Calculated properties

## silver manganese platinum oxide (AgMnPtO6) (space group #15)
r²SCAN results
computed E_gap with SO coupling: 0.00 eV

## calcium niobium oxide (Ca2NbO4) (space group #55)
r²SCAN results
energy offset between the first and second valence bands: 0.00 eV

## As1 Ge1 P1 Zn1 (space group #160)
r²SCAN results
Zn RMS displacement per axis at 298 K: 0.106 Å
Ge RMS displacement per axis at 298 K: 0.091 Å
As RMS displacement per axis at 298 K: 0.089 Å
P RMS displacement per axis at 298 K: 0.094 Å

## hafnium nickel iridium silicide (Hf2Ni3IrSi4) (space group #115), 193Ir Mössbauer spectrum
r²SCAN results
Ir Mössbauer ΔE_Q: -1.46 mm/s
iridium electric field gradient (V_zz): -9.47 ×10²¹ V/m²
η_Q(Ir): 0.00

## ferroselite (FeSe2), electron transport
HSE06 + SOC results
Seebeck coefficient S at T = 600 K and doping concentration 1e+18 cm⁻³: -598 μV K⁻¹
Seebeck coefficient S at T = 600 K and doping concentration 1e+19 cm⁻³: -401 μV K⁻¹
Seebeck coefficient S at T = 600 K and doping concentration 1e+20 cm⁻³: -217 μV K⁻¹
Seebeck coefficient S at T = 600 K and doping concentration 1e+21 cm⁻³: -121 μV K⁻¹

## Sc4Ni3Pt2 (space group C2/m)
r²SCAN results
platinum electric field gradient (V_zz): 12.3 ×10²¹ V/m²
η_Q(Pt): 0.66

## P63/mmc Ta2GaC(0001) on Cmc21 Bi2SiO5(110)
r2SCAN+rVV10 with HSE06 band edges results
remark: this method failed a lab check: a barrier's change between two metals on one substrate
φ_Bn: 0.87 eV

## Ti-Pd-In compound Ti3PdIn2 (space group #123)
r²SCAN results
paramagnetic Curie–Weiss temperature: 199 K
maximum magnon velocity: 33 km/s

## H2 O13 Ti6 (space group #12)
r²SCAN results
50 K vibrational entropy: 13 J/(mol K)

## Ti-V-Pd compound Ti3V3Pd2 (space group #155)
r2SCAN + SOC results
MAE density: 0.15 MJ/m³
magnetic anisotropy energy (MAE): 0.037 meV per magnetic atom

## W-Cr-Ir compound WCrIr2 (space group #139)
r²SCAN results
iridium electric field gradient (V_zz): 0.81 ×10²¹ V/m²
η_Q(Ir): 0.00
magnitude of C_Q(Ir): 15.9 MHz
maximum iridium nuclear quadrupole resonance (NQR) frequency: 7.94 MHz

## Th-Ir compound ThIr2 (space group #227)
r²SCAN results
iridium electric field gradient (V_zz): -21.8 ×10²¹ V/m²
η_Q(Ir): 0.00
magnitude of C_Q(Ir): 430 MHz
maximum iridium nuclear quadrupole resonance (NQR) frequency: 215 MHz

## Fe2RuZnN (space group P4/mmm)
r2SCAN + SOC results
m_orb(Fe) for M ∥ c: 0.045 μB
μ_orb of Fe (spins ∥ a): 0.050 μB

## B2 C2 Mg1 (space group #64), B_{i} center
r2SCAN with HSE06 band edges results
remark: further charges may be stable
number of unpaired electrons per defect of charge -1: 0.00
number of unpaired electrons per defect of charge -2: 1

## Y-Pt-Cu-Au compound Y2Pt5Cu2Au (space group #127)
r²SCAN results
gold electric field gradient (V_zz): -12.3 ×10²¹ V/m²
η_Q(Au): 0.00
magnitude of C_Q(Au): 163 MHz
maximum gold nuclear quadrupole resonance (NQR) frequency: 81.6 MHz

## Ir-In-Ga compound Ir2In2Ga (space group #72), 193Ir Mössbauer spectrum
r²SCAN results
Ir Mössbauer ΔE_Q: 0.89 mm/s
iridium electric field gradient (V_zz): 5.49 ×10²¹ V/m²
η_Q(Ir): 0.53

## Th2CH (space group P3m1)
r²SCAN results
η_Q(C): 0.03

## Mg3PtIn (space group Pmmn)
r²SCAN results
platinum electric field gradient (V_zz): 7.50 ×10²¹ V/m²
η_Q(Pt): 0.81

## Mo-Mn-Ru-Al compound MoMnRuAl (space group #216)
r2SCAN + SOC results
m_orb(Mn) for M ∥ c: 0.019 μB
m_orb(Ru) for M ∥ c: 0.008 μB
μ_orb of Mn (spins ∥ a): 0.021 μB
μ_orb of Ru (spins ∥ a): 0.004 μB

## amorphous Sb10Te83Se7
r2SCAN with HSE06's shift results
computed optical gap E_opt from Tauc extrapolation: 0.623 eV

## amorphous Co39B23Fe21Zr17
r²SCAN results
remark: a learned potential made the glass; the density missed its lab check
mean coordination by solid-angle shells: 11.720
mean bond length by solid-angle shells: 2.532 Å

## zinc/Ga2AsSb (001) Schottky contact
r2SCAN with HSE06 band edges results
remark: this method failed a lab check: a barrier's change between two contacts on one III–V crystal; this method failed a lab check: a barrier's change between two nitrides or other such compounds on Si or Ge
φ_Bn: 0.36 eV
φ_Bp: 0.05 eV

## Cr-Fe-Pd compound CrFePd4 (space group #123)
r2SCAN + SOC results
m_orb(Cr) for M ∥ c: -0.001 μB
m_orb(Fe) for M ∥ c: 0.060 μB
μ_orb of Cr (spins ∥ a): 0.016 μB
μ_orb of Fe (spins ∥ a): 0.051 μB

## Sc2RhAu (space group P4/mmm)
r²SCAN results
gold electric field gradient (V_zz): 1.32 ×10²¹ V/m²
η_Q(Au): 0.00
magnitude of C_Q(Au): 17.5 MHz
maximum gold nuclear quadrupole resonance (NQR) frequency: 8.76 MHz